DFT results

PBE0-1/3 predicts that In3Al2GaSb6 in P31m (-0.75% biaxial strain in the (0001) plane) has a theoretical band gap of 2.00 eV.
HSE06 predicts that ZrSnNa2Se2S2 in P2/m, No. 10 has a theoretical band gap of 0.25 eV.
r2SCAN-L gives Sb2S5 in C2/c, No. 15 a theoretical band gap of 0.20 eV.
HISS predicts that Ge2PtSe6 in C2/m has a theoretical band gap of 1.08 eV.